| compound | space group | case | functional | calculated band-gap energy [eV] | observed |
|---|---|---|---|---|---|
| Sn₄CuInNi₂ | P-3m1 | - | LAK | 0.0 | - |
| ordered Mo₀.₂₅W₀.₇₅Te₂ | Cc | - | r2SCAN+D3(BJ) | 0.0 | - |
| CsBiCl6 | R-3m | - | HSE | 1.9 | - |
| C4H3N3 | Pc | +3% uniaxial strain along [001] | LDA | 4.2 | - |
| BiAuOSe | P4/nmm | cell parameters taken from AgBiOSe | HSE | 0.5 | - |
| WScMg₂O₆ | R3 | ordered, space group R3, 75% unlike pairs | GGA-PBEsol | 0.0 | - |
| La₂LiO₃H | Immm | strained +1.5% in shear between [100] and [010] | GGA-PBEsol | 1.8 | - |
| Pt₂SnS₂Se₄ | P3m1 | - | LDA+SOC | 0.0 | - |
| SnRhU | P-62m | - | N12 | 0.0 | - |
| Co₃WSi₅ | I-4m2 | - | r2SCAN+rVV10 | 0.0 | - |
| Mg₃V₂O₈ (magnesium orthovanadate) | Cmce | - | WC | 3.3 | optical gap 3.85 eV (fundamental absorption boundary, optical absorption) |
| Ba3As2S8 | P-3m1 | +0.75% biaxial strain in the (0001) plane | BLYP | 1.2 | - |